Q: What does DFT (r2SCAN) give for scandium-doped wurtzite GaN (33.3% of cation sites) with dopants only in alternate basal planes (unstrained Ga32Sc16N48 supercell) (remark: the same calculation in r2SCAN+rVV10 missed its lab check)?
A: The high-frequency dielectric constant perpendicular to the c axis is 5.86 and the optical dielectric constant along the c-axis is 5.82.

Q: What does DFT-LDA give for wurtzite Ga0.75Sc0.25N with La on 2.08% of the cation sites (stress-free, one quasi-random Ga35Sc12LaN48 cell) (remark: the same calculation in r2SCAN+rVV10 missed its lab check)?
A: The high-frequency dielectric constant perpendicular to the c axis is 6.19 and the optical dielectric constant along the c-axis is 6.33.

Task: estimate the DFT-LDA result for Mg-Hf co-doped wurtzite AlN with 4.17% Mg and 4.17% Hf on the cation sites (cell and ions relaxed to zero stress, single Al44Mg2Hf2N48 SQS cell) (remark: the same calculation in r2SCAN+rVV10 missed its lab check).
Answer: high-frequency dielectric constant perpendicular to the c axis 4.61 and optical dielectric constant along the c-axis 4.86

Q: What does DFT (r2SCAN) give for wurtzite GaN with B on 4.17% of the cation sites ((0001) film at +3% biaxial strain, one quasi-random Ga46B2N48 cell) (remark: the same calculation in r2SCAN+rVV10 missed its lab check)?
A: The high-frequency dielectric constant perpendicular to the c axis is 5.67 and the optical dielectric constant along the c-axis is 5.59.

Task: estimate the DFT-LDA result for Ca-Ge co-doped wurtzite GaN with 16.7% Ca and 16.7% Ge on the cation sites (cell and ions relaxed to zero stress, single Ga32Ca8Ge8N48 SQS cell) (remark: the same calculation in r2SCAN+rVV10 missed its lab check).
Answer: high-frequency dielectric constant perpendicular to the c axis 6.00 and optical dielectric constant along the c-axis 6.11

Q: What does r2SCAN+rVV10 give for Zn-Sn co-doped wurtzite AlN with 4.17% Zn and 4.17% Sn on the cation sites (cell and ions relaxed to zero stress, single Al44Zn2Sn2N48 SQS cell) (remark: this method missed its lab check)?
A: The high-frequency dielectric constant perpendicular to the c axis is 4.36 and the optical dielectric constant along the c-axis is 4.56.

Task: estimate the DFT (r2SCAN) result for Be-Sn co-doped wurtzite GaN with 25% Be and 25% Sn on the cation sites (cell and ions relaxed to zero stress, single Ga24Be12Sn12N48 SQS cell) (remark: the same calculation in r2SCAN+rVV10 missed its lab check).
Answer: high-frequency dielectric constant perpendicular to the c axis 5.89 and optical dielectric constant along the c-axis 6.05

Q: What does hybrid DFT (HSE06) give for Lu-doped wurtzite AlN with Lu on 50% of cation sites (cell and ions relaxed to zero stress, single Al24Lu24N48 SQS cell) (remark: the same calculation in r2SCAN+rVV10 missed its lab check)?
A: The high-frequency dielectric constant perpendicular to the c axis is 4.99 and the optical dielectric constant along the c-axis is 5.23.

Task: estimate the r2SCAN+rVV10 result for wurtzite AlN with Mg on 16.7% of the cation sites and Sn on 16.7% of the cation sites (stress-free, one quasi-random Al32Mg8Sn8N48 cell) (remark: this method missed its lab check).
Answer: high-frequency dielectric constant perpendicular to the c axis 4.71 and optical dielectric constant along the c-axis 4.94

Q: What does DFT (PBEsol) give for Ca-Hf co-doped wurtzite GaN with 12.5% Ca and 12.5% Hf on the cation sites (cell and ions relaxed to zero stress, single Ga36Ca6Hf6N48 SQS cell) (remark: the same calculation in r2SCAN+rVV10 missed its lab check)?
A: The high-frequency dielectric constant perpendicular to the c axis is 6.25 and the optical dielectric constant along the c-axis is 6.47.

Q: What does hybrid DFT (HSE06) give for In-doped wurtzite Ga0.75Sc0.25N with In on 16.7% of cation sites (cell and ions relaxed to zero stress, single Ga28Sc12In8N48 SQS cell) (remark: the same calculation in r2SCAN+rVV10 missed its lab check)?
A: The high-frequency dielectric constant perpendicular to the c axis is 5.47 and the optical dielectric constant along the c-axis is 5.63.

Q: What does DFT (PBEsol) give for Mg-Zr co-doped wurtzite AlN with 8.33% Mg and 8.33% Zr on the cation sites ((0001) layer biaxially strained by -2%, one Al40Mg4Zr4N48 quasirandom cell, no configurational averaging) (remark: the same calculation in r2SCAN+rVV10 missed its lab check)?
A: The high-frequency dielectric constant perpendicular to the c axis is 4.96 and the optical dielectric constant along the c-axis is 5.27.

Q: What does DFT (r2SCAN) give for wurtzite Al0.75Sc0.25N with Gd on 2.08% of the cation sites (stress-free, one quasi-random Al35Sc12GdN48 cell) (remark: the same calculation in r2SCAN+rVV10 missed its lab check)?
A: The high-frequency dielectric constant perpendicular to the c axis is 4.86 and the optical dielectric constant along the c-axis is 5.05.

Task: estimate the DFT (PBEsol) result for wurtzite Zn0.67Mg0.33O with Be on 16.7% of the cation sites (stress-free, one quasi-random Zn24Mg16Be8O48 cell) (remark: the same calculation in r2SCAN+rVV10 missed its lab check).
Answer: high-frequency dielectric constant perpendicular to the c axis 3.81 and optical dielectric constant along the c-axis 3.90

Q: What does DFT-LDA give for wurtzite GaN with Li on 2.08% of the cation sites and Zr on 4.17% of the cation sites (stress-free, one quasi-random Ga45Zr2LiN48 cell) (remark: the same calculation in r2SCAN+rVV10 missed its lab check)?
A: The high-frequency dielectric constant perpendicular to the c axis is 5.83 and the optical dielectric constant along the c-axis is 6.02.

Q: What does DFT-LDA give for B-Y co-doped wurtzite AlN with 16.7% B and 16.7% Y on the cation sites (cell and ions relaxed to zero stress, single Al32B8Y8N48 SQS cell) (remark: the same calculation in r2SCAN+rVV10 missed its lab check)?
A: The high-frequency dielectric constant perpendicular to the c axis is 5.38 and the optical dielectric constant along the c-axis is 5.42.

Q: What does DFT (r2SCAN) give for Gd-doped wurtzite GaN with Gd on 33.3% of cation sites ((0001) layer biaxially strained by +2%, one Ga32Gd16N48 quasirandom cell, no configurational averaging) (remark: the same calculation in r2SCAN+rVV10 missed its lab check)?
A: The high-frequency dielectric constant perpendicular to the c axis is 6.33 and the optical dielectric constant along the c-axis is 6.30.

Q: What does DFT (r2SCAN) give for wurtzite Ga0.75Sc0.25N with Y on 4.17% of the cation sites (stress-free, one quasi-random Ga34Sc12Y2N48 cell) (remark: the same calculation in r2SCAN+rVV10 missed its lab check)?
A: The high-frequency dielectric constant perpendicular to the c axis is 5.75 and the optical dielectric constant along the c-axis is 5.86.

Task: estimate the DFT-LDA result for wurtzite AlN with Dy on 4.17% of the cation sites (stress-free, one quasi-random Al46Dy2N48 cell) (remark: the same calculation in r2SCAN+rVV10 missed its lab check).
Answer: high-frequency dielectric constant perpendicular to the c axis 4.63 and optical dielectric constant along the c-axis 4.82

Q: What does DFT (PBEsol) give for Lu-doped wurtzite GaN with Lu on 41.7% of cation sites (cell and ions relaxed to zero stress, single Ga28Lu20N48 SQS cell) (remark: the same calculation in r2SCAN+rVV10 missed its lab check)?
A: The high-frequency dielectric constant perpendicular to the c axis is 6.41 and the optical dielectric constant along the c-axis is 6.60.

Task: estimate the DFT (r2SCAN) result for Li-Hf co-doped wurtzite AlN with 8.33% Li and 16.7% Hf on the cation sites (cell and ions relaxed to zero stress, single Al36Hf8Li4N48 SQS cell) (remark: the same calculation in r2SCAN+rVV10 missed its lab check).
Answer: high-frequency dielectric constant perpendicular to the c axis 4.74 and optical dielectric constant along the c-axis 4.97

Q: What does DFT-LDA give for Zn-Si co-doped wurtzite GaN with 16.7% Zn and 16.7% Si on the cation sites ((0001) layer biaxially strained by -2%, one Ga32Zn8Si8N48 quasirandom cell, no configurational averaging) (remark: the same calculation in r2SCAN+rVV10 missed its lab check)?
A: The high-frequency dielectric constant perpendicular to the c axis is 5.50 and the optical dielectric constant along the c-axis is 5.85.

Q: What does hybrid DFT (HSE06) give for wurtzite AlN doped with 16.7% Sc on the cation sites, with the dopants aligned in continuous columns along the c axis (unstrained Al40Sc8N48 supercell) (remark: the same calculation in r2SCAN+rVV10 missed its lab check)?
A: The high-frequency dielectric constant perpendicular to the c axis is 4.46 and the optical dielectric constant along the c-axis is 4.62.

Task: estimate the DFT (PBEsol) result for wurtzite ZnO with Ca on 8.33% of the cation sites ((0001) film at -3% biaxial strain, one quasi-random Zn44Ca4O48 cell) (remark: the same calculation in r2SCAN+rVV10 missed its lab check).
Answer: high-frequency dielectric constant perpendicular to the c axis 4.85 and optical dielectric constant along the c-axis 5.05